HfO2 (amorphous, 6.7 surface F per nm²), surface Hf atom (bonded to 4 O and 2 F, and to O of the adsorbate; 3.4 Å below the adsorbate-free surface's top heavy atom) beside reacted MoO2Cl2 (split into ClMoO2 (on Hf and O) and Cl (on Hf)), adsorption density 0.84 nm⁻² / HSE06 ΔSCF on r2SCAN+rVV10 geometries (remark: its lab check passed, but had no case like this; one small patch, and a learned potential made the glass; the surface is metastable, as it has a lower form; other products may be lower; less sure for a transition metal in a compound) / EB(Hf 4f7/2) − EB(substrate Hf 4f7/2): 0.87 eV
amorphous SiO2 with a surface OH density of 4.1 nm⁻², Hf atom (in HfI2; bonded to 2 I, and to 2 O of the surface) of the adsorbed product of the step O-H* + O-HfI3* → (O)2HfI2* + HI (earlier: HfI4 binds at O-H and loses I as HI), adsorption density 0.69 nm⁻² / PBEsol ΔSCF on r2SCAN+rVV10 geometries (remark: not checked against measurements; one small patch, and a learned potential made the glass; the surface is metastable, as it has a lower form; the product may have lower forms; less sure for a transition metal in a compound) / Hf 4f7/2 core-level shift with respect to Hf bound to 4 I atoms in gaseous HfI4: -0.43 eV
bare (110) face of NiAl, Hf atom (bonded to 3 N and 5 C) of intact adsorbed HfCp(NMe2)3, adsorption density 1.08 nm⁻² / RPBE ΔSCF on r2SCAN+rVV10 geometries (remark: not checked against measurements; the hole is probably overscreened in this small cell; a charge-transfer final state, so the main line may lie higher; less sure for a transition metal in a compound) / core-level Hf 4f7/2 binding-energy shift (relative to Hf bonded to 3 N and 5 C in gaseous HfCp(NMe2)3, after adding the adsorbate-free surface's work function): 0.59 eV
uncovered (0001) face of ruthenium, Hf atom (bonded to 4 F, and to Ru of the surface) of intact adsorbed HfF4, adsorption density 0.99 nm⁻² / PBEsol ΔSCF on r2SCAN+rVV10 geometries (remark: not checked against measurements; less sure for a transition metal in a compound) / XPS chemical shift of Hf 4f7/2 vs. Hf bonded to 4 F in HfF4(g) (adsorbate-free surface work function added): -4.11 eV
β-Si3N4(0001) surface with 6.0 NH2 and 6.0 NH groups per nm², Hf atom (in BCl2H5HfN3; bonded to 3 N, and to 4 N of the surface) of the adsorbed product of the step Hf-N-H* + BCl3 → Hf-N-BCl2* + HCl (earlier: HfCl4 binds at N-H and loses Cl as HCl, then NH3 replaces the grafted group's Cl with NH2, releasing HCl (three times)), adsorption density 0.67 nm⁻² / r2SCAN ΔSCF on r2SCAN+rVV10 geometries (remark: not checked against measurements; the product may have lower forms; less sure for a transition metal in a compound) / Hf 4f7/2 core-level shift with respect to Hf bound to 4 Cl atoms in gaseous HfCl4: -4.83 eV / ΔBE_initial(Hf 4f7/2) vs. Hf bonded to 4 Cl in HfCl4(g): -3.60 eV / Hf 4f7/2 final-state shift (screening part only) vs. Hf bonded to 4 Cl in HfCl4(g): -1.23 eV